{"compound": "PtPdSe2S2", "space_group": "P21", "system": "neutral Se vacancy (site 1 of 2), 24-atom cell, from the pure elements", "method": "DFT-r2SCAN", "remark": "doubtful: it includes the strain energy of another functional's geometry", "formation enthalpy [eV]": 2.50}
{"compound": "Ba2CuO2Br", "space_group": "R-3m", "system": "Vac_Ba^{0}, vs. pure elements, 24 atoms/cell", "method": "WC", "remark": "doubtful: it includes the strain energy of another functional's geometry", "formation enthalpy [eV]": 7.03}
{"compound": "YInN2", "space_group": "R-3m", "system": "Vac_Y^{0}, vs. pure elements, 28 atoms/cell", "method": "DFT-PBE", "remark": "doubtful: it includes the strain energy of another functional's geometry", "formation enthalpy [eV]": 8.23}
{"compound": "ScGe2SbTe5", "space_group": "P3m1", "system": "Sb_Sc^{0}, vs. pure elements, 36 atoms/cell", "method": "rev-vdW-DF2", "formation enthalpy [eV]": 2.73}